Calculated properties

In2Si2O7 (indium pyrosilicate) (C2/m) was studied in GGA-PBEsol, where its mean distance from In to its 6 nearest neighbours equals 2.175 Å.